{"compound": "MnAgAl2", "space_group": "P4/mmm, No. 123", "method": "r²SCAN", "N(E) within ~0.4 eV of EF [states/eV per atom]": 0.350, "near-EF spin polarization [%]": -9.81, "highest spin magnetic moment among all atomic sites [μ_B]": 3.111}
{"compound": "NbNi2Al", "space_group": "P6_3/mmc, No. 194", "system": "substitutional Cd impurity at the Al site, site fraction 1/8", "method": "LDA", "remark": "doubtful: the average over energy may be far from the value at the Fermi level itself, and can even change the other way", "N(E) within ~0.4 eV of EF [states/eV per atom]": 0.602}
{"compound": "TiRhCu4", "space_group": "F-43m", "method": "LDA", "N(E) within ~0.4 eV of EF [states/eV per atom]": 0.644}
{"compound": "W3GaAl3Ge2", "space_group": "C2, No. 5", "system": "neutral Al vacancy (next to 3 Ga, 2 Ge and 5 W), supercell of 27 atoms", "method": "vdW-DF3-opt1", "N(E) within ~0.4 eV of EF [states/eV per atom]": 0.326}
{"compound": "CaIrSn", "space_group": "P31m, No. 157", "method": "BEEF-vdW", "N(E) within ~0.4 eV of EF [states/eV per atom]": 0.493}
{"compound": "Co5Pt3Ni6", "space_group": "P3m1, No. 156", "system": "substitutional Al impurity at the Ni site (site 5 of 6), Al doping level: 16.7%", "method": "r2SCAN+rVV10", "N(E) within ~0.4 eV of EF [states/eV per atom]": 0.937, "near-EF spin polarization [%]": -65.43, "total magnetic moment per cell [μ_B]": 13.4, "highest spin magnetic moment among all atomic sites [μ_B]": 2.082}
{"compound": "Cu3In", "space_group": "I4/mmm, No. 139", "system": "substitutional Au impurity at the Cu site (site 2 of 2), site fraction 1/24", "method": "HSEsol", "N(E) within ~0.4 eV of EF [states/eV per atom]": 0.220}
{"compound": "MnAl", "space_group": "Pm-3m, No. 221", "system": "substitutional Cr impurity at the Al site, site fraction 1/16", "method": "GGA-PBEsol", "remark": "doubtful", "N(E) within ~0.4 eV of EF [states/eV per atom]": 0.964, "near-EF spin polarization [%]": -74.92, "total magnetic moment per cell [μ_B]": 26.84, "highest spin magnetic moment among all atomic sites [μ_B]": 1.790}